First-principles data

* orthorhombic NaAl(CO3)(OH)2 [#74]: r2SCAN bulk modulus 61 GPa
* NbVMo3 [Cmcm]: r2SCAN bulk modulus 238 GPa